Calculated properties

Within HSE12s+SOC, TiS2Br2 (C2/m) is found to have a calculated band-gap energy of 2.1 eV.

Within hybrid DFT (HSE06), ordered Ge0.25Si0.75O2 (C2/m) (at the lattice parameters of SnSi3O8) is found to have a calculated band-gap energy of 4.8 eV.

Within r2SCAN+SOC, AlGa4AgTe8 (P-42m) is found to have a calculated band-gap energy of 0.5 eV.

Within PBEsol+DMFT, Y4Rh4PbSi3 (I4mm) is found to have a calculated band-gap energy of 0.0 eV.